We ran r²SCAN on Sc6CrTe2 (P-62m) and found that its atomic volume is 23 Å³/atom.